First-principles data

Within transition-state theory on optB88-vdW//r2SCAN+rVV10, the reaction O-[C3H9Si]* + Hf(NMe2)4 → O-Hf(NMe2)3* + [C3H9Si]NMe2 (Hf(NMe2)4 = tetrakis(dimethylamido)hafnium) at a full inhibitor layer of methoxytrimethylsilane (bound by SiMe3(OMe) + H* → SiC3H9* + CH4O; 2.5 per nm²) on amorphous HfO₂ with 6.7 OH/nm² (1.19 nm² supercell, gas pressure 10 Pa) (remark: not checked against measurements; an unconfirmed saddle; one patch of a glass that a learned potential made; other bonds change too; with estimated vibrations) is found to have a log10 of net reaction events per site per second at 150 °C, disregarding competing reactions of -17.5, a log10 of net reaction events per site per second at 250 °C, disregarding competing reactions of -15.7 and a log10 of net reaction events per site per second at 350 °C, disregarding competing reactions of -14.4.
The reaction O-H* + Ru(dmbd)(CO)3 → O-Ru(CO)3(dmbd·H)* (Ru(dmbd)(CO)3 = tricarbonyl(2,3-dimethylbutadiene)ruthenium) at a full inhibitor layer of butylphosphonic acid (bound by BuPO3H2 + OH* → PC4H10O3* + H2O; 3.4 per nm²), less one molecule per cell, on amorphous SiO₂ with 4.1 OH/nm² (1.45 nm² supercell, gas pressure 10 Pa) was studied in transition-state theory on r2SCAN+rVV10 (remark: not checked against measurements; an unconfirmed saddle; one patch of a glass that a learned potential made; the product can fall back, so it assumes a further step that takes 1 s; the slab has a lower form; with estimated vibrations), where its log10 of net reaction events per site per second at 150 °C, disregarding competing reactions equals -16.8, its log10 of net reaction events per site per second at 250 °C, disregarding competing reactions equals -16.2 and its log10 of net reaction events per site per second at 350 °C, disregarding competing reactions equals -15.8.
The reaction SiH2(NEt2)2 → SiH2(NEt2)2* (between the inhibitors; SiH2(NEt2)2 = bis(diethylamino)silane) at a full inhibitor layer of (dimethylamino)trimethylsilane (bound by SiMe3(NMe2) → SiC5H14N* + ½ H2; 1.9 per nm²) on bare Ru(0001) (1.57 nm² cell, gas at 10 Pa) was studied in transition-state theory on rev-vdW-DF2//r2SCAN+rVV10 (remark: not checked against measurements; from a constrained structure, not a true saddle; other bonds change too; the inhibitors move aside, over an unknown barrier; the top may be a constrained point on the way into the layer; with estimated vibrations), where its log10 of net reaction events per site per second at 150 °C, disregarding competing reactions equals -7.0, its log10 of net reaction events per site per second at 250 °C, disregarding competing reactions equals -6.3 and its log10 of net reaction events per site per second at 350 °C, disregarding competing reactions equals -5.9.
Within transition-state theory on r2SCAN+rVV10, the reaction Ru(tmm)(CO)3 → Ru(tmm)(CO)2* + CO (Ru(tmm)(CO)3 = tricarbonyl(trimethylenemethane)ruthenium) on Si₃N₄ (amorphous, 4.3 F and 4.3 NH per nm² of surface) (1.16 nm² supercell, gas pressure 10 Pa) (remark: this method missed its lab check on sticking probabilities; its edge-sharing tetrahedra may be unusually reactive; one patch of a glass that a learned potential made; the slab has a lower form; with estimated vibrations) is found to have a log10 of net reaction events per site per second at 150 °C, disregarding competing reactions of -15.1, a log10 of net reaction events per site per second at 250 °C, disregarding competing reactions of -12.2, a log10 of net reaction events per site per second at 350 °C, disregarding competing reactions of -10.2 and a log10 of net reaction events per site per second at 450 °C, disregarding competing reactions of -8.7.
Within transition-state theory on HSE06-D3(BJ)//r2SCAN+rVV10, the reaction O-H* + Mo(NMe2)4 → O-Mo(NMe2)3* + HNMe2 (Mo(NMe2)4 = tetrakis(dimethylamido)molybdenum) at a full inhibitor layer of bis(dimethylamino)dimethylsilane (bound by SiMe2(NMe2)2 + H* → SiC4H12N* + C2H7N; 1.8 per nm²) on amorphous Al₂O₃ with 7.2 OH/nm² (1.11 nm² supercell, gas pressure 10 Pa) (remark: not checked against measurements; from a constrained structure, not a true saddle; its electronic state is in doubt; one patch of a glass that a learned potential made; the slab has a lower form; with estimated vibrations) is found to have a log10 of net reaction events per site per second at 150 °C, disregarding competing reactions of -9.6, a log10 of net reaction events per site per second at 250 °C, disregarding competing reactions of -8.8 and a log10 of net reaction events per site per second at 350 °C, disregarding competing reactions of -8.2.
The reaction MoOCl4 → MoOCl3* + Cl* at a full inhibitor layer of bis(dimethylamino)dimethylsilane (bound by SiMe2(NMe2)2 → SiC4H12N* + C2H6N*; 1.3 per nm²) on clean W(110) surface (1.48 nm² supercell, gas pressure 10 Pa) was studied in transition-state theory on rev-vdW-DF2//r2SCAN+rVV10 (remark: not checked against measurements; from a constrained structure, not a true saddle; other bonds change too; with estimated vibrations), where its log10 of net reaction events per site per second at 250 °C, disregarding competing reactions equals 4.2, its log10 of net reaction events per site per second at 400 °C, disregarding competing reactions equals 4.1 and its log10 of net reaction events per site per second at 550 °C, disregarding competing reactions equals 4.1.
Within transition-state theory on r2SCAN+rVV10, the reaction CoCp2 → CoC5H5* + C5H5* (CoCp2 = bis(cyclopentadienyl)cobalt) on clean Cu(111) surface (0.88 nm² supercell, gas pressure 10 Pa) (remark: this method missed its lab check on sticking probabilities; a higher saddle may lie on the way; with estimated vibrations) is found to have a log10 of net reaction events per site per second at 150 °C, disregarding competing reactions of -5.4, a log10 of net reaction events per site per second at 250 °C, disregarding competing reactions of -4.6, a log10 of net reaction events per site per second at 350 °C, disregarding competing reactions of -4.0 and a log10 of net reaction events per site per second at 450 °C, disregarding competing reactions of -3.7.
The reaction HfCp(OMe)3 → Hf(C5H5)(OMe)2* + OMe* (HfCp(OMe)3 = (cyclopentadienyl)trimethoxohafnium) on amorphous Ta2O5 with 4.7 OH per nm² (1.27 nm² cell, gas at 10 Pa) was studied in transition-state theory on r2SCAN+rVV10 (remark: this method missed its lab check on sticking probabilities; crowded by its periodic images; includes a rearrangement of the surface; one patch of a glass that a learned potential made; the product can fall back, so it assumes a further step that takes 1 s; the saddle may be that of another motion; the slab has a lower form; with estimated vibrations), where its log10 of net reaction events per site per second at 150 °C, disregarding competing reactions equals 0.6, its log10 of net reaction events per site per second at 250 °C, disregarding competing reactions equals 0.6, its log10 of net reaction events per site per second at 350 °C, disregarding competing reactions equals -1.8 and its log10 of net reaction events per site per second at 450 °C, disregarding competing reactions equals -4.2.
Within transition-state theory on rev-vdW-DF2//r2SCAN+rVV10, the reaction O-H* + Hf(MeCp)2Me(OMe) → O-Hf(MeCp)2Me* + MeOH (Hf(MeCp)2Me(OMe) = methoxo(methyl)bis(methylcyclopentadienyl)hafnium) on amorphous WO₃ with 4.1 OH/nm² (model of the native oxide on W) (1.46 nm² supercell, gas pressure 10 Pa) (remark: this method missed its lab check on sticking probabilities; an upper limit; no saddle was found; one patch of a glass that a learned potential made) is found to have a log10 of net reaction events per site per second at 150 °C, disregarding competing reactions of 4.1, a log10 of net reaction events per site per second at 250 °C, disregarding competing reactions of 4.1, a log10 of net reaction events per site per second at 350 °C, disregarding competing reactions of 4.0 and a log10 of net reaction events per site per second at 450 °C, disregarding competing reactions of 3.9.
Within transition-state theory on rev-vdW-DF2//r2SCAN+rVV10, the reaction MoF6 → MoF5* + F* (with further changes of bonds) on clean C54-TiSi₂(001) surface (1.57 nm² supercell, gas pressure 10 Pa) (remark: this method missed its lab check on sticking probabilities; a lower, reacted state exists; an upper limit; includes a rearrangement of the surface; no saddle was found; other bonds change too; the adsorbed molecule has a nearly broken bond; the slab has a lower form) is found to have a log10 of net reaction events per site per second at 150 °C, disregarding competing reactions of 4.2, a log10 of net reaction events per site per second at 250 °C, disregarding competing reactions of 4.2, a log10 of net reaction events per site per second at 350 °C, disregarding competing reactions of 4.2 and a log10 of net reaction events per site per second at 450 °C, disregarding competing reactions of 4.1.